Crystal  Space group  System  Theory  Remark  Result
Pt2Cu3Al2  R3m  -  PET-OMAD-S (machine-learned potential)  -  lowest ω_opt(Γ) (< 0 if imaginary) 41.35 1/cm
CsPtF6 (11-20) surface  R-3m  8.0 Å film  HSEsol+SOC  doubtful: it includes the strain energy of another functional's geometry  surface energy per unit area 0.1 J m-2
InGa2BAs4 (010) surface  Cm  9.8 Å film  HSE03  -  VBM depth below vacuum 5.2 eV
Pb2Sn2S3Te (100) surface  P-1  6.9 Å film  HSE06  doubtful: the cells may differ in a second way, such as a distortion that only some of them made, so their differences needn't come from the stated change  VBM depth below vacuum 4.9 eV
Cu3AgHg2Si2Se4Te4  C2  -  r2SCAN  -  average volume per atom 26 Å³ per atom
Nb5Se4  I4/m  As dopant on a Nb site (AsNb) (12-fold site), 1 in 15  PET-OMAD-S (machine-learned potential)  -  ΔE_sub 0.7 eV
Co3Al (11-20) surface  P-6m2  5.1 Å film  PBEsol  -  WF 4.4 eV
Ag2SnSb  P21/m  -  OFR2  -  density of electronic states g(E) within roughly 0.4 eV on either side of the Fermi level 0.369 states/eV per atom
cubic barium zirconium oxide  -  -  LDA  -  K0 175 GPa
Pt2Al3  P-3m1  Zr dopant on a Pt site (ZrPt), 1 in 18  PBEsol  -  ΔE_sub 4.4 eV
Ag3TeSe3Br  R3m  P dopant on a Se site (PSe), 1 in 12  HSE06  -  calculated widest band gap in the vicinity of the Fermi level 0.852 eV; calculated highest occupied to lowest unoccupied eigenvalue gap 0.852 eV; net spin magnetic moment per cell 1 μ_B; maximum local spin moment 0.391 μ_B
Hf4ZrCo5 (110) surface  P4/mmm  8.8 Å film  r2SCAN+rVV10  -  net magnetization 0.3 μB per atom
potassium aurate(III) (KAuO2)  Cmcm  (100)-oriented surface, 4.3 Å film  r2SCAN+D4  -  CBM depth below vacuum 1.6 eV
Ir2Ni5Ga (110) surface  Fmmm  4.2 Å film  r2SCAN  doubtful  surface energy per unit area 1.9 J m-2
Al3GaBi4S8  P-1  -  PBEsol  -  ΔE_mix vs. C2/c AlBiS2 and C2/c GaBiS2 0.922 meV per atom
Ni5Cu (11-20) surface  P-6m2  7.4 Å film  GAM  -  density of electronic states g(E) within roughly 0.2 eV on either side of the Fermi level 1.662 states/eV per atom; spin polarization near the Fermi level -81.56 %; maximum local spin moment 0.776 μ_B